Calculated properties

We ran GGA-PBEsol on ordered LiTa0.25Nb0.75O3 (space group R3, no. 146) and found that its direction-averaged hole mass m_h (harmonic mean) is 2.182 m_e and its mixing enthalpy with respect to R3c LiTaO3 and R3c LiNbO3 is 1.390 meV per atom.
We ran rev-vdW-DF2 on ordered Hf0.8Zr0.2Se2 (space group C2/m, no. 12) (remark: doubtful: the gap is so narrow that the bands may be inverted) and found that its direction-averaged hole mass m_h (harmonic mean) is 0.277 m_e.
When KNaH2SeS (space group Pm, no. 6) is calculated with GGA-PBE, the direction-averaged hole mass m_h (harmonic mean) is 0.979 m_e.
When PbMg2S3O12 (space group P6_3/m, no. 176) is calculated with LAK, the direction-averaged hole mass m_h (harmonic mean) is 2.504 m_e.
We ran r²SCAN on YLuO3 (space group C2/m, no. 12) and found that its direction-averaged hole mass m_h (harmonic mean) is 0.987 m_e, its largest normal-mode wavenumber at the simulation cell's Brillouin-zone center is 614.6 cm^-1 and its mixing enthalpy with respect to P-3m1 Y2O3 and P-3m1 Lu2O3 is 2.437 meV per atom.
We ran r²SCAN on AgMg2GaSe2S2 (space group Pmn2_1, no. 31) and found that its direction-averaged hole mass m_h (harmonic mean) is 0.996 m_e and its mixing enthalpy with respect to Pmn21 AgMg2GaS4 and Pmn21 AgMg2GaSe4 is 1.289 meV per atom.
We ran LDA on a 2D slab of α-molybdenum ditelluride (2-layer stack) (remark: doubtful) and found that its direction-averaged hole mass m_h (harmonic mean) is 3.398 m_e.
We ran LDA on ordered Al0.5In0.25Ga0.25Sb (space group P-42m, no. 111) (remark: doubtful: the gap is so narrow that the bands may be inverted) and found that its direction-averaged hole mass m_h (harmonic mean) is 0.064 m_e.
We ran GLLB-SC on Sn3Se4S2 (space group P-1) and found that its direction-averaged hole mass m_h (harmonic mean) is 0.993 m_e.
When cadmium sulfate (space group Cmcm, no. 63) is calculated with LDA, the direction-averaged hole mass m_h (harmonic mean) is 3.256 m_e.
We ran LDA on a 2D slab of ordered InTe0.25Se0.25S0.5 (space group Pm, no. 6) (2-layer stack) and found that its direction-averaged hole mass m_h (harmonic mean) is 0.265 m_e.
We ran GGA-PBEsol on a 2D slab of platinum disulfide (space group P-3m1, no. 164) (4-layer stack) and found that its direction-averaged hole mass m_h (harmonic mean) is 4.371 m_e.
When Sn2GeSeTe2 (space group P3m1, no. 156) is calculated with GGA-PBEsol (remark: doubtful: the gap is so narrow that the bands may be inverted), the direction-averaged hole mass m_h (harmonic mean) is 0.255 m_e.
When ordered BeBr0.5Cl1.5 (space group Cm, no. 8) is calculated with rev-vdW-DF2, the direction-averaged hole mass m_h (harmonic mean) is 3.323 m_e and the mixing enthalpy with respect to Ibam BeCl2 and Ibam BeBr2 is 2.789 meV per atom.
When ordered Mo0.5W0.5Se0.5Te1.5 (space group Pmm2, no. 25) is calculated with GLLB-SC, the direction-averaged hole mass m_h (harmonic mean) is 0.663 m_e.
We ran GGA-PBE on SrPb2F6 (space group P-3m1) (remark: doubtful) and found that its direction-averaged hole mass m_h (harmonic mean) is 4.919 m_e.
We ran LDA on a sheet of Sb2SeTe2 (space group Pm) (2 layers) (remark: doubtful) and found that its direction-averaged hole mass m_h (harmonic mean) is 0.211 m_e.
When WSSe (space group P3m1) is calculated with GGA-PBE, the direction-averaged hole mass m_h (harmonic mean) is 1.028 m_e.
We ran PBE+D3(BJ) on MoW2Se3Te3 (space group Cm) and found that its direction-averaged hole mass m_h (harmonic mean) is 1.183 m_e and its mixing enthalpy with respect to R3m MoSeTe and R3m WSeTe is -1.754 meV per atom.
We ran r²SCAN on Zn6P3I2Br (space group P31m, no. 157) (remark: doubtful) and found that its direction-averaged hole mass m_h (harmonic mean) is 0.285 m_e.
When a sheet of GeTiO3 (space group R-3) (1 layer) is calculated with rev-vdW-DF2, the direction-averaged hole mass m_h (harmonic mean) is 1.259 m_e.
We ran GGA-PBEsol on ordered Hf0.5Ti0.5S2 (space group Pc, no. 7) and found that its direction-averaged hole mass m_h (harmonic mean) is 0.352 m_e.
When InAl3As3Sb (space group Cm) is calculated with r²SCAN, the direction-averaged hole mass m_h (harmonic mean) is 0.214 m_e and the largest normal-mode wavenumber at the simulation cell's Brillouin-zone center is 356.3 cm^-1.
We ran GGA-PBEsol on ordered In0.5AlGa0.5O3 (space group R3, no. 146) (remark: doubtful) and found that its direction-averaged hole mass m_h (harmonic mean) is 2.012 m_e.
We ran r²SCAN on TiSi3O8 (space group P3m1, no. 156) and found that its direction-averaged hole mass m_h (harmonic mean) is 1.483 m_e.
We ran GGA-PBE on Cu3NbSe2S2 (space group Cmm2, no. 35) and found that its direction-averaged hole mass m_h (harmonic mean) is 0.688 m_e, its largest normal-mode wavenumber at the simulation cell's Brillouin-zone center is 410.0 cm^-1 and its mixing enthalpy with respect to P-43m Cu3NbS4 and P-43m Cu3NbSe4 is -3.071 meV per atom.
We ran GGA-PBEsol on Mg2Hg2Se3S (space group Fmm2) and found that its direction-averaged hole mass m_h (harmonic mean) is 0.208 m_e, its polycrystalline shear modulus in the Voigt-Reuss-Hill approximation is 14.84 GPa, its E_Hill is 40.61 GPa, its largest normal-mode wavenumber at the simulation cell's Brillouin-zone center is 331.5 cm^-1, its mixing enthalpy with respect to P-4m2 MgHgS2 and P-4m2 MgHgSe2 is 2.461 meV per atom and its Poisson's ratio from the Hill-averaged bulk and shear moduli is 0.368.
We ran GGA-PBE on Ba5Ta2Nb2O15 (space group P-3m1, no. 164) and found that its direction-averaged hole mass m_h (harmonic mean) is 1.458 m_e.
When tuite (Ca3P2O8) is calculated with GGA-PBEsol (remark: doubtful), the direction-averaged hole mass m_h (harmonic mean) is 1.971 m_e.
When ordered ZnSe0.125S0.375Te0.5 (space group I-4m2, no. 119) is calculated with PBE+D4, the direction-averaged hole mass m_h (harmonic mean) is 0.223 m_e and the mixing enthalpy with respect to P-4m2 Zn2SeTe and P-4m2 Zn2STe is 2.396 meV per atom.
We ran LDA on arsenic triiodide (space group R-3, no. 148) and found that its direction-averaged hole mass m_h (harmonic mean) is 0.900 m_e.
We ran LAK on a 2D slab of α-tin selenide (space group Pnma, no. 62) (4-layer stack) (remark: doubtful) and found that its direction-averaged hole mass m_h (harmonic mean) is 0.261 m_e.